orthorhombic indium telluride In2Te in Cmcm, no. 63, at 1 GPa / rev-vdW-DF2 / theoretical band gap: 0.00 eV
tetragonal intermetallic W2RuNi in P4/mmm, no. 123 / HSE03 / theoretical band gap: 0.00 eV
Sr2FeO3H in Immm / HSE12s (remark: doubtful) / theoretical band gap: 1.76 eV
monoclinic hafnium palladium nickel silicide HfPdNi2Si4 in Pm, no. 6 / LDA (VWN) / theoretical band gap: 0.00 eV